1. tetragonal VAgAl2 in P4/mmm: r²SCAN (remark: doubtful) mean carrier speed at the Fermi energy 4.092 10⁵ m/s
2. orthorhombic CaMgSe2 in Cmcm: HSE formation energy -1.73 eV/atom
3. monoclinic MnNiP4 in P2/m: SevenNet-l3i5 (machine-learned potential) bulk modulus K 138 GPa
4. GdAlO3 in R-3c: PBEsol+SOC largest on-site spin moment 6.745 Bohr magnetons, magnitude of the largest atomic orbital magnetic moment 0.016 Bohr magnetons; vs experimental value: GdAlO3 (Pnma): ordered moment 6.1 μB (for Gd, below 0.83 of the Néel temperature, neutron diffraction)